formula	space group	system	method	computed Eg^dir [eV]
monoclinic Be2Cd2Se3S	Cm	constrained to the Be2Zn2Se3S lattice	HSE	2.972